DFT results

At the BEEF-vdW on rescaled rev-vdW-DF2 geometries level, substitutional Al at the Co site 0.9 Å below the Co/Si-terminated CoSi(100) surface (Al relaxes off the site) (remark: the same calculation in rev-vdW-DF2 missed its lab check on pure metals) shows an E$_{segr}$ from a like site at 4.3 Å depth to this site (negative if exothermic) of -0.76 eV.
According to r2SCAN (VASP), Be_Al at the (111) intrinsic stacking fault in cubic AlSb (F-43m, #216) (charge -1) (remark: not checked against measurements; uncertain by about 0.005 eV from the potential step across the fault) has a dopant segregation energy at the site closest to the fault plane, taken from the side of the polar fault with the lower dopant energy, negative values meaning segregation is favored of 0.040 eV and a dopant segregation energy at the most favorable site near the fault, taken from the side of the polar fault with the lower dopant energy, negative values meaning segregation is favored of 0.018 eV.
According to PBEsol on r2SCAN geometries, Fe on Ga's site at the coherent twin boundary on (111) in GaSb (F-43m) (a rotation twin, charge 0) (remark: not checked against measurements) has an E$_{seg}$ at the site nearest the fault plane, negative for binding of -0.026 eV.
At the HSE06 on r2SCAN geometries level, In on Ga's site at the prismatic stacking fault on (11-20) in GaN (P63mc) (with a shift of 1/2[1-101], charge 0) (remark: not checked against measurements) shows an E$_{seg}$ at the site nearest the fault plane, negative for binding of -0.105 eV.
According to HSE06 on r2SCAN geometries (VASP), Ti on Si's site at the extrinsic stacking fault on (111) in Si (Fd-3m) (charge 0) (remark: not checked against measurements) has an E$_{seg}$ at the site nearest the fault plane, negative for binding of -0.029 eV and a segregation energy at the lowest-energy site near the fault (negative = bound) of -0.033 eV.
According to PBEsol on r2SCAN geometries, indium on a tantalum site at a coherent twin boundary (CTB) on (112) in cubic Ta (Im-3m, #229) (after sliding sideways from the ideal structure) (remark: not checked against measurements) has an E$_{seg}$ at the site nearest the fault plane, negative for binding of -0.060 eV.
At the r²SCAN level, Sb substituting for Cu at the unstable stacking fault for 1/2[1-10] slip on (110) in cubic Cu (Fm-3m, #225) (remark: not checked against measurements) shows an E$_{seg}$ at the site nearest the fault plane, negative for binding of -0.246 eV.
At the r2SCAN+rVV10 on rescaled rev-vdW-DF2 geometries level, one platinum atom incorporated on the nickel sublattice of NiAl at 1.4 Å below the aluminum-terminated (100) face (remark: the same calculation in rev-vdW-DF2 missed its lab check on pure metals) shows an E$_{segr}$ from a like site at 4.3 Å depth to this site (negative if exothermic) of -0.10 eV.
According to PBEsol on r2SCAN geometries, interstitial C at the coherent twin boundary on (111) in Pt (Fm-3m) (remark: not checked against measurements) has a segregation energy at the lowest-energy site in the fault (negative = bound) of -0.170 eV.
At the PBEsol on rescaled r2SCAN geometries (VASP) level, Si on Ge's site at the coherent twin boundary on (111) in Ge (Fd-3m) (charge 0) (remark: not checked against measurements) shows an E$_{seg}$ at the site nearest the fault plane, negative for binding of 0.009 eV and a segregation energy at the lowest-energy site near the fault (negative = bound) of -0.007 eV.
At the r²SCAN level, Zr_B at the (111) intrinsic stacking fault in cubic BN (F-43m, #216) (charge +1) (remark: not checked against measurements) shows a dopant segregation energy at the site closest to the fault plane, taken from the side of the polar fault with the lower dopant energy, negative values meaning segregation is favored of -0.749 eV.
According to HSE06 on r2SCAN geometries, the As vacancy at the intrinsic stacking fault on (111) in cubic AlAs (F-43m, #216) (charge +1) (remark: not checked against measurements) has a dopant segregation energy at the site closest to the fault plane, taken from the side of the polar fault with the lower dopant energy, negative values meaning segregation is favored of -0.010 eV.
At the BEEF-vdW on rescaled rev-vdW-DF2 geometries level, a single Mn_Mo defect on a site 2.3 Å under the stepped (321) surface of Mo (remark: the same calculation in rev-vdW-DF2 missed its lab check on pure metals; reference state: its moment differs between functionals, so its structure may too) shows an E$_{segr}$ from a like site at 4.0 Å depth to this site (negative if exothermic) of -0.03 eV.
According to BEEF-vdW on rescaled rev-vdW-DF2 geometries, a single Cl-for-Si substitution in the terminating Si plane of IrSi(011) (axes b < a < c, Cl relaxes off the site) (remark: the same calculation in rev-vdW-DF2 missed its lab check on pure metals; reference state: a whole plane shifted sideways, so it may depend on the slab's size) has an E$_{segr}$ from a like site at 4.5 Å depth to this site (negative if exothermic) of -3.12 eV.
According to BEEF-vdW on rescaled rev-vdW-DF2 geometries, one bromine atom incorporated on the niobium sublattice of NbSi$_2$ at 0.7 Å below the silicon-terminated (10-12) face (Br relaxes off the site) (remark: the same calculation in rev-vdW-DF2 missed its lab check on pure metals; a host atom moved far off its site; reference state: a host atom moved far off its site) has an E$_{segr}$ from a like site at 4.1 Å depth to this site (negative if exothermic) of -5.29 eV.
At the HSE06 on r2SCAN geometries level, Sb on In's site at the I2 stacking fault on (0001) in InN (P63mc) (charge 0) (remark: not checked against measurements; the reference site may not be converged; the charge may not stay on the guest) shows an E$_{seg}$ at the site nearest the fault plane, negative for binding of -0.016 eV and a segregation energy at the lowest-energy site near the fault (negative = bound) of -0.130 eV.
According to r²SCAN, Cd substituting for Nb at the unstable stacking fault for 1/2[1-11] slip on (110) in cubic Nb (Im-3m, #229) (remark: not checked against measurements) has an E$_{seg}$ at the site nearest the fault plane, negative for binding of 0.081 eV and a change in fault energy per 1% of sites, estimated for a dilute random solid solution of 14.1 mJ/m².
At the PBEsol on r2SCAN geometries level, Sc on Rh's site at the intrinsic stacking fault on (111) in Rh (Fm-3m) (remark: not checked against measurements) shows an E$_{seg}$ at the site nearest the fault plane, negative for binding of -0.212 eV.
According to r²SCAN, Pd substituting for Ru at the I1 intrinsic stacking fault on (0001) in hexagonal Ru (P6$_3$/mmc, #194) (remark: not checked against measurements; the reference site may not be converged) has an E$_{seg}$ at the site nearest the fault plane, negative for binding of -0.293 eV.
At the PBEsol on r2SCAN geometries level, niobium on an iridium site at a coherent twin boundary (CTB) on (111) in cubic Ir (Fm-3m, #225) (remark: not checked against measurements; the reference site may not be converged) shows an E$_{seg}$ at the site nearest the fault plane, negative for binding of -0.118 eV and a segregation energy at the lowest-energy site near the fault (negative = bound) of -0.156 eV.
At the r2SCAN (VASP) level, the Cu interstitial at SF(4,1) on (0001) in hexagonal SiC (P6$_3$mc, #186) (4H polytype, Zhdanov numbers counted towards the Si face, charge +1) (remark: not checked against measurements; uncertain by about 0.005 eV from the potential step across the fault) shows a ΔE$_{seg}$ (most stable site in or adjacent to the polar fault vs. the side where the guest is lower in energy, < 0 if bound) of 0.009 eV.
According to r²SCAN, antimony on a tellurium site at a coherent twin boundary (CTB) on (111) in cubic ZnTe (F-43m, #216) (a rotation twin, charge -1) (remark: not checked against measurements) has a dopant segregation energy at the site closest to the fault plane, taken from the side of the polar fault with the lower dopant energy, negative values meaning segregation is favored of 0.013 eV and a dopant segregation energy at the most favorable site near the fault, taken from the side of the polar fault with the lower dopant energy, negative values meaning segregation is favored of 0.000 eV.
According to r2SCAN (VASP), gallium on a scandium site at a coherent twin boundary (CTB) on (111) in cubic Al$_3$Sc (Pm-3m, #221) (a mirror twin) (remark: not checked against measurements) has an E$_{seg}$ at the site nearest the fault plane, negative for binding of -0.138 eV, a segregation energy at the lowest-energy site near the fault (negative = bound) of -0.171 eV and a change in the fault energy per 1% of sites (of the Sc sites, estimated for a dilute random solution) of -2.8 mJ/m².
At the HSE06 on r2SCAN geometries level, Ge substituting for Ga at the (110) antiphase boundary in cubic GaP (F-43m, #216) (after sliding sideways from the ideal structure, charge +1) (remark: not checked against measurements; the reference site may not be converged) shows an E$_{seg}$ at the site nearest the fault plane, negative for binding of -0.412 eV.